When Re incorporated on the Ti sublattice in rutile (TiO2) (charge 0, spin 3/2, about D2h symmetry) is calculated with r2SCAN on HSE06 geometries, the total spin population on the O atoms is 0.57 electrons, the total spin population on the Re atoms is 2.00 electrons and the total spin population on the Ti atoms is 0.42 electrons.
We ran HSE06 on vanadium incorporated on the Zn sublattice in ZnO (charge state +1, S = 1, approximately C_3v symmetry) and found that its total spin population on the O atoms is 0.12 electrons, its total spin population on the V atoms is 1.85 electrons and its total spin population on the Zn atoms is 0.03 electrons.